{"compound": "bare TiN(100) slab", "system": "reaction RuO4 → RuO3* + O* at a full inhibitor layer of CF3COOH (bound by CF3COOH → C2O2F3* + ½ H2; 5.6 per nm²), 1.78 nm² of surface per supercell", "method": "r2SCAN+rVV10", "remark": "other bonds change too; the inhibitors move aside, over an unknown barrier", "transition-state Bader charge of the reacting Ti atom [e]": 2.06, "transition-state Bader charge of the reacting Ru atom [e]": 1.91, "transition-state Bader charge of the reacting O atom [e]": -0.91}